First-principles data

r²SCAN+rVV10 gives a surface O atom (bonded to Hf, and to Ga of the adsorbate; 0.1 Å above the adsorbate-free surface's top heavy atom) beside the adsorbed product of the step O-H* + O-Ga(OH)2* → (O)2Ga(OH)* + H2O (earlier: GaMe3 binds at O-H and loses Me as CH4, then H2O replaces the grafted group's Me with OH, releasing CH4 (twice)) on hydroxylated (1̄11) face of monoclinic-phase HfO₂ bearing 2.3 terminal and 2.3 bridging OH groups per square nanometer (coverage 0.76 × 10¹⁴ cm⁻²) (remark: the product may have lower forms) a bond length O-Hf of 2.05 Å and a bond length O-Ga (to the adsorbate) of 1.74 Å.